First-principles data

ZrSi$_2$ (zirconium disilicide) in Cmcm, $\mathrm{S_{i}}$ migration, at rest S takes a site of Si and pushes that atom out; PBEsol on rescaled r2SCAN geometries (remark: not checked against measurements); [100] migration barrier ΔE$_{mig}$ without zero-point vibrational energy (ZPVE) 1.08 eV; ZPE-corrected migration barrier in the [100] direction (ZPE from r2SCAN) 1.07 eV